Simulation summary

[HSE06+rVV10 on r2SCAN+rVV10 geometries] one Sc atom on free-standing pristine monolayer 1H-MoTe2, where it lands, in a periodic sheet of 63 atoms: E_HOMO − E_vac (atom side) = -3.74 eV, lowest unoccupied eigenvalue aligned to the electrostatic vacuum potential on the atom's side = -3.20 eV